Calculated properties

Within r2SCAN+D3(BJ)-ATM, a sheet of ThOI₂ (R3m, no. 160) (2L) is found to have a conduction band minimum below the vacuum level of 4.1 eV.